Q: What does HSE12s give for the (010) surface of CaAg3Ga3 in P21/m (4.4 Å film)?
A: The work function is 3.94 eV.

Task: estimate the TASK result for the (11-20) facet of trigonal SrCaNi3 in P3m1 (film thickness 8.0 Å).
Answer: work function 2.48 eV

Task: estimate the DFT-PBEsol result for the (10-10) facet of rhombohedral MgSc2Hf in R-3m (film thickness 4.6 Å).
Answer: work function 3.53 eV

Q: What does rVV10 give for the (101) facet of tetragonal SrNi2Ge2 in I4/mmm (film thickness 15.3 Å)?
A: The work function is 4.38 eV.